First-principles data

DFT (PBEsol) run on In2Ti4Hf2C [I4/mmm], (101) face, thickness t = 9.8 Å finished: density of electronic states g(E) within roughly 0.2 eV on either side of the Fermi level = 1.266 states/eV per atom
r2SCAN meta-GGA run on Sc2RuIr [Fm-3m], (110) surface, 9.0 Å film finished: density of electronic states g(E) within roughly 0.2 eV on either side of the Fermi level = 0.791 states/eV per atom
r2SCAN meta-GGA run on SnNiCuAg [Ama2], (100) face, thickness t = 8.7 Å finished: density of electronic states g(E) within roughly 0.2 eV on either side of the Fermi level = 0.439 states/eV per atom
vdW-DF-C09 run on NiIr [I4_1/amd] finished: density of electronic states g(E) within roughly 0.2 eV on either side of the Fermi level = 1.118 states/eV per atom, mean Fermi velocity ⟨vF⟩ = 3.425 10⁵ m/s
PBEsol+SOC run on GaHfSc2 [P4/mmm], (110) face, thickness t = 4.5 Å finished: density of electronic states g(E) within roughly 0.2 eV on either side of the Fermi level = 0.974 states/eV per atom
DFT (PBEsol) run on Al2B2N3As [Cm], (010) face, thickness t = 4.0 Å (remark: doubtful: a label or description may not fit the structure that was computed) finished: density of electronic states g(E) within roughly 0.2 eV on either side of the Fermi level = 0.280 states/eV per atom
HISS run on PtEuGe [P2_13], (001) face, thickness t = 6.5 Å finished: density of electronic states g(E) within roughly 0.2 eV on either side of the Fermi level = 0.388 states/eV per atom, spin polarization near the Fermi level = -10.71 %, largest local spin magnetic moment μ_spin = 6.966 Bohr magnetons
DFT (PBEsol) run on Mn3N, (11-20)-oriented film, approximately 8 Å thick, with Re on the outermost Mn sites finished: density of electronic states g(E) within roughly 0.2 eV on either side of the Fermi level = 0.927 states/eV per atom
HSE06 hybrid DFT run on AgCuIn2Bi2 [F222], (110) surface, 7.2 Å film (remark: doubtful) finished: density of electronic states g(E) within roughly 0.2 eV on either side of the Fermi level = 0.349 states/eV per atom
r2SCAN meta-GGA run on Mo3V2Nb4 [P-3m1], (10-10) face, thickness t = 7.8 Å finished: density of electronic states g(E) within roughly 0.2 eV on either side of the Fermi level = 1.062 states/eV per atom
HSE06 hybrid DFT run on Pt4BaSi4, (100)-oriented film, approximately 13 Å thick, indexed in the ordered unit cell, with Cu on the outermost Pt sites finished: density of electronic states g(E) within roughly 0.2 eV on either side of the Fermi level = 0.170 states/eV per atom
optB86b-vdW run on CaBaSb [P4/nmm], (101) face, thickness t = 12.9 Å finished: density of electronic states g(E) within roughly 0.2 eV on either side of the Fermi level = 1.013 states/eV per atom
rev-vdW-DF2 run on Zn4CuIr3 [I4/mmm] finished: density of electronic states g(E) within roughly 0.2 eV on either side of the Fermi level = 0.390 states/eV per atom
optB88-vdW run on Sc3Sb2S [P-3m1], (10-10) surface, 13.6 Å film finished: density of electronic states g(E) within roughly 0.2 eV on either side of the Fermi level = 0.495 states/eV per atom
r²SCAN+D3(BJ)+SOC run on Cu2Pd6Ge [P-62m] finished: density of electronic states g(E) within roughly 0.2 eV on either side of the Fermi level = 0.429 states/eV per atom
r²SCAN+D3(BJ)-ATM run on Mo5Ta4Ti [P4/mmm] finished: density of electronic states g(E) within roughly 0.2 eV on either side of the Fermi level = 0.895 states/eV per atom
vdW-DF3-opt2 run on Ru5TaTi4 [P4/mmm] (remark: doubtful) finished: density of electronic states g(E) within roughly 0.2 eV on either side of the Fermi level = 0.465 states/eV per atom
DFT (PBEsol) run on InAuNiSn [C2/m] finished: density of electronic states g(E) within roughly 0.2 eV on either side of the Fermi level = 0.474 states/eV per atom, Voigt–Reuss–Hill shear modulus = 35.45 GPa, Young's modulus (Voigt–Reuss–Hill average) = 95.92 GPa, Poisson's ratio νH in the Hill approximation = 0.353, longitudinal acoustic velocity (polycrystalline average) = 3.843 km s⁻¹, transverse acoustic velocity vT in polycrystalline form = 1.832 km s⁻¹
r²SCAN+SOC run on HfSc2B6 [P6/mmm], (10-10) face, thickness t = 14.1 Å finished: density of electronic states g(E) within roughly 0.2 eV on either side of the Fermi level = 0.273 states/eV per atom
DFT-LDA run on Sc2NiAs [Amm2], (010) surface, 3.7 Å film finished: density of electronic states g(E) within roughly 0.2 eV on either side of the Fermi level = 1.179 states/eV per atom
TASK run on Cr2Ti2CN3 [R-3m], (11-20) face, thickness t = 7.4 Å finished: density of electronic states g(E) within roughly 0.2 eV on either side of the Fermi level = 0.428 states/eV per atom, spin polarization near the Fermi level = 43.62 %, largest local spin magnetic moment μ_spin = 2.717 Bohr magnetons
vdW-DF-cx run on Na6CdGe2 [C2/m] finished: density of electronic states g(E) within roughly 0.2 eV on either side of the Fermi level = 0.116 states/eV per atom
SCAN+rVV10 run on Mg3VRh4 [P4/mmm], (110) surface, 10.8 Å film finished: density of electronic states g(E) within roughly 0.2 eV on either side of the Fermi level = 0.535 states/eV per atom, spin polarization near the Fermi level = -1.76 %, largest local spin magnetic moment μ_spin = 1.461 Bohr magnetons
vdW-DF3-opt2 run on SrAuCuSi2 [I-4m2], (100) surface, 8.5 Å film finished: density of electronic states g(E) within roughly 0.2 eV on either side of the Fermi level = 0.376 states/eV per atom
DFT-LDA run on In2Ni2Sr [C2/m] finished: density of electronic states g(E) within roughly 0.2 eV on either side of the Fermi level = 0.658 states/eV per atom
HSE06 hybrid DFT run on Ni7TaAs2 [I4/mmm], (100) face, thickness t = 3.7 Å finished: density of electronic states g(E) within roughly 0.2 eV on either side of the Fermi level = 0.333 states/eV per atom
HISS run on Zn3TiZr2 [P4/mmm], (101) face, thickness t = 6.1 Å finished: density of electronic states g(E) within roughly 0.2 eV on either side of the Fermi level = 0.879 states/eV per atom
r2SCAN meta-GGA run on Ga2AuPtLa [P4/nmm], (110) face, thickness t = 8.7 Å (remark: doubtful) finished: density of electronic states g(E) within roughly 0.2 eV on either side of the Fermi level = 0.604 states/eV per atom
AM05 run on Ti2RhC [R-3m], (11-20) surface, 8.9 Å film finished: density of electronic states g(E) within roughly 0.2 eV on either side of the Fermi level = 0.737 states/eV per atom
HSEsol+SOC run on PdRuAs [F-43m], (110) face, thickness t = 12.1 Å finished: density of electronic states g(E) within roughly 0.2 eV on either side of the Fermi level = 0.467 states/eV per atom
DFT-LDA run on Ba2N [R-3m], (10-11) face, thickness t = 13.4 Å finished: density of electronic states g(E) within roughly 0.2 eV on either side of the Fermi level = 0.616 states/eV per atom
rev-vdW-DF2 run on CuAu4 [I4/mmm], (110) face, thickness t = 8.1 Å finished: density of electronic states g(E) within roughly 0.2 eV on either side of the Fermi level = 0.319 states/eV per atom